DFT (LDA) gives V_N (q = 0) (next to 1 In and 5 Sc) in InSc3YN5 (Cm) (30-atom host supercell) a mean outward shift of the defect site's first shell of neighbours of 0.051 Å and a largest shift of a host atom of 0.312 Å.

PBE+D3(BJ) predicts that a neutral Se vacancy (site 5 of 7) in Nb4Se7Te (P3m1) (36-atom cell) has a mean outward shift of the defect site's first shell of neighbours of 0.281 Å and a largest shift of a host atom of 0.660 Å.

DFT-PBEsol gives Sn_Si (q = 0) (next to 4 Si) in Si4GeSn3 (R3m) (32-atom host supercell) a mean outward shift of the defect site's first shell of neighbours of 0.159 Å and a largest shift of a host atom of 0.167 Å.

DFT-PBEsol gives V_Al (q = 0) (site 2 of 3) in Al3InN4 (P3m1) (32-atom host supercell) a mean outward shift of the defect site's first shell of neighbours of 0.215 Å and a largest shift of a host atom of 0.223 Å.

DFT (LDA) predicts that V_O (q = 0) in cubic tungsten trioxide (32-atom host supercell) has a mean outward shift of the defect site's first shell of neighbours of 0.097 Å and a largest shift of a host atom of 0.097 Å.

DFT-PBEsol gives a neutral N-on-P antisite (next to 1 Al and 3 In) in In2AlNP2 (P3m1) (24-atom cell) a mean outward shift of the defect site's first shell of neighbours of -0.280 Å and a largest shift of a host atom of 0.451 Å.

DFT-PBE predicts that V_Li (q = 0) (site 2 of 2) in Föppl-structure lithium peroxide (32-atom host supercell) has a mean outward shift of the defect site's first shell of neighbours of 0.015 Å and a largest shift of a host atom of 0.101 Å.

DFT-PBEsol gives V_Be (q = 0) (site 2 of 3) in TiBe3 (C2/m) (36-atom host supercell) a mean outward shift of the defect site's first shell of neighbours of -0.022 Å and a largest shift of a host atom of 0.140 Å.

DFT-PBEsol gives V_Al (q = 0) (next to 4 As) in Ga2Al2PAs3 (Pm) (32-atom host supercell) a mean outward shift of the defect site's first shell of neighbours of -0.230 Å and a largest shift of a host atom of 0.241 Å.

DFT-PBEsol predicts that S_Te (q = 0) in TeSO6 (R-3) (32-atom host supercell) has a mean outward shift of the defect site's first shell of neighbours of -0.150 Å and a largest shift of a host atom of 0.684 Å.

DFT-PBE gives V_O (q = 0) (next to 1 Ge and 2 Si) in SiGeO4 (Cmmm) (24-atom host supercell) a mean outward shift of the defect site's first shell of neighbours of -0.171 Å and a largest shift of a host atom of 0.719 Å.

DFT-r2SCAN gives a neutral Zn vacancy in CuZnS2 (P-4m2) (32-atom cell) a mean outward shift of the defect site's first shell of neighbours of -0.057 Å and a largest shift of a host atom of 0.087 Å.

DFT-PBE gives V_Al (q = 0) in Ag3Al (Pm-3m) (32-atom host supercell) a mean outward shift of the defect site's first shell of neighbours of -0.009 Å and a largest shift of a host atom of 0.009 Å.

PBE+D3(BJ) predicts that V_Zr (q = 0) in Zr2HfSe6 (P-3m1) (36-atom host supercell) has a mean outward shift of the defect site's first shell of neighbours of -0.069 Å and a largest shift of a host atom of 0.098 Å.

DFT-PBE gives a neutral Nb vacancy in beta-Nb2N (P-31m) (27-atom cell) a mean outward shift of the defect site's first shell of neighbours of 0.046 Å and a largest shift of a host atom of 0.127 Å.

DFT-r2SCAN gives V_As (q = 0) (site 6 of 6) in GaInAs2 (P1) (24-atom host supercell) a mean outward shift of the defect site's first shell of neighbours of -0.277 Å and a largest shift of a host atom of 0.529 Å.

rev-vdW-DF2 gives V_Mg (q = 0) (site 1 of 3) in PbMgO2 (P4mm) (24-atom host supercell) a mean outward shift of the defect site's first shell of neighbours of 0.034 Å.

DFT-PBEsol gives V_Ir (q = 0) (site 4 of 6) in Ir6MoTi5 (Pm) (24-atom host supercell) a mean outward shift of the defect site's first shell of neighbours of -0.041 Å and a largest shift of a host atom of 0.230 Å.

DFT-PBEsol gives a neutral Hf vacancy in TiHfCN (R3m) (28-atom cell) a mean outward shift of the defect site's first shell of neighbours of 0.081 Å and a largest shift of a host atom of 0.100 Å.

DFT-PBE predicts that Mo_Ta (q = 0) in Mo4TaSc (F-43m) (24-atom host supercell) has a mean outward shift of the defect site's first shell of neighbours of -0.005 Å and a largest shift of a host atom of 0.006 Å.

DFT-PBE predicts that a neutral O vacancy (site 3 of 8) in Hf2TiGeO8 (Cm) (36-atom cell) has a mean outward shift of the defect site's first shell of neighbours of 0.070 Å and a largest shift of a host atom of 2.272 Å.

DFT-PBEsol gives a neutral C vacancy (site 2 of 2) in Ge5SiC2 (P3m1) (32-atom cell) a mean outward shift of the defect site's first shell of neighbours of -0.282 Å and a largest shift of a host atom of 1.431 Å.

DFT-PBE gives a neutral Al vacancy (site 2 of 3) in LuAl3O6 (Cm) (30-atom cell) a mean outward shift of the defect site's first shell of neighbours of 0.323 Å and a largest shift of a host atom of 0.843 Å.

DFT-PBEsol predicts that V_Cd (q = 0) in Zn2CdBeS4 (P3m1) (32-atom host supercell) has a mean outward shift of the defect site's first shell of neighbours of -0.250 Å and a largest shift of a host atom of 0.292 Å.